DFT results

r2SCAN meta-GGA run on (H3O)2LiAl3F12 (R-3m) finished: r2SCAN high-frequency relative permittivity = 1.87
r2SCAN meta-GGA run on monoclinic KCsAs₂O₆ (C2, no. 5) finished: r2SCAN high-frequency relative permittivity = 2.45
r2SCAN meta-GGA run on tetragonal BaLi₄Te₃ (P4/mmm, no. 123) finished: r2SCAN high-frequency relative permittivity = 5.48
r2SCAN meta-GGA run on cubic Li₃TeF (Pm-3m, no. 221) finished: r2SCAN high-frequency relative permittivity = 4.46
r2SCAN meta-GGA run on MgBe2TeO6 (R-3) finished: r2SCAN high-frequency relative permittivity = 3.29
r2SCAN meta-GGA run on ferroelectric NaNO₂ finished: r2SCAN high-frequency relative permittivity = 2.19
r2SCAN meta-GGA run on orthorhombic CsGeCl₃ (Cmc2₁, no. 36) finished: r2SCAN high-frequency relative permittivity = 2.78
r2SCAN meta-GGA run on monoclinic NaH₄BO₄ (Cc, no. 9) finished: r2SCAN high-frequency relative permittivity = 2.25
r2SCAN meta-GGA run on orthorhombic CdNaCsO₂ (Pnma, no. 62) finished: r2SCAN high-frequency relative permittivity = 3.82
r2SCAN meta-GGA run on rhombohedral AuCa₂O₂Cl (R-3m, no. 166) finished: r2SCAN high-frequency relative permittivity = 3.93
r2SCAN meta-GGA run on monoclinic BeBaP₂O₇ (C2, no. 5) finished: r2SCAN high-frequency relative permittivity = 2.69
r2SCAN meta-GGA run on tetragonal BeCN₂ (I-4m2, no. 119) finished: r2SCAN high-frequency relative permittivity = 3.48
r2SCAN meta-GGA run on rhombohedral LiAs₄O₆Cl (R-3m, no. 166) finished: r2SCAN high-frequency relative permittivity = 3.83
r2SCAN meta-GGA run on triclinic Ba₃P₄O₁₃ (P1, no. 1) finished: r2SCAN high-frequency relative permittivity = 2.59
r2SCAN meta-GGA run on tetragonal Ba₄Sb₂O (I4mm, no. 107) finished: r2SCAN high-frequency relative permittivity = 7.94
r2SCAN meta-GGA run on rhombohedral GaInTe₂ (R3m, no. 160) finished: r2SCAN high-frequency relative permittivity = 8.16
r2SCAN meta-GGA run on Rb3AuC4 (R-3m) finished: r2SCAN high-frequency relative permittivity = 2.91
r2SCAN meta-GGA run on rhombohedral TiHfPb₂O₆ (R3m, no. 160) finished: r2SCAN high-frequency relative permittivity = 6.06
r2SCAN meta-GGA run on orthorhombic SnCa₃H₂ (Cmcm, no. 63) finished: r2SCAN high-frequency relative permittivity = 11.37
r2SCAN meta-GGA run on NaF2(BF4) (P-1) finished: r2SCAN high-frequency relative permittivity = 1.74
r2SCAN meta-GGA run on tetragonal Al₂BaTe₄ (I422, no. 97) finished: r2SCAN high-frequency relative permittivity = 6.25
r2SCAN meta-GGA run on monoclinic TeOF₂ (P2₁, no. 4) finished: r2SCAN high-frequency relative permittivity = 3.10
r2SCAN meta-GGA run on Na2ZnTiO4 (P1) finished: r2SCAN high-frequency relative permittivity = 3.08
r2SCAN meta-GGA run on tetragonal MoCu₂Se₄ (I-42m, no. 121) finished: r2SCAN high-frequency relative permittivity = 8.24